DFT results

Sb2SSeTe in P2_1/m by rVV10 → formation energy -0.24 eV per atom
V2Se3 in R-3c by DFT-PBEsol (remark: not the ground state; doubtful) → formation energy -0.70 eV per atom
NaLi2BrI2 in I4/mmm, at 4 GPa by DFT-PBEsol → lowest optical phonon frequency at Γ (imaginary shown as negative) 45.23 cm⁻¹, direction-averaged optical dielectric constant 4.146, directionally averaged long-wavelength refractive index 2.036, birefringence n_∥ − n_⊥ relative to the optic axis -0.029
Gd3RbNa2S6 in C2/m by DFT-PBEsol → formation energy -1.86 eV per atom
Mg2HgSTe2 in Imm2 by TASK → calculated bandgap 2.05 eV
Sr2AuP in Fm-3m by WC → conduction-band effective mass 0.14 m_e
HfV2O4 in I4_1/amd by DFT (r2SCAN) (remark: without LO-TO splitting) → ω_max(Γ) 691 cm⁻¹
NiBi2 in C2/m, at 1.5 GPa by hybrid DFT (HSE06) → average volume per atom 22.9 Å^3/atom
Cu2InSb2 in P-3m1, on the lattice of Zn2InSb2 by WC → mean density of states in a window of roughly ±0.2 eV centred on E_F 0.480 states/eV per atom
Cu2ZnSiSSe3 in Cm, -0.8% biaxial strain in the (001) plane by DFT (r2SCAN) → average volume per atom 20.1 Å^3/atom
GaAl2Sb3 in Immm by PET-OMAD-S (machine-learned potential) (remark: without LO-TO splitting) → ω_max(Γ) 238 cm⁻¹
Ge4S2SeTe in Cm, at 0.5 GPa by DFT (r2SCAN) (remark: without LO-TO splitting) → ω_max(Γ) 274 cm⁻¹